Calculated properties

[rev-vdW-DF2] the reaction SiF* → F* + Si* on Rh(100): F-Si bond length in the transition state (breaking bond) = 2.56 Å, ν‡ (magnitude of the imaginary frequency, fixed slab) = 140 cm⁻¹, total net Bader charge of the adsorbed species in the TS geometry = 0.25 e, change in forward activation energy on including zero-point energy = -0.04 eV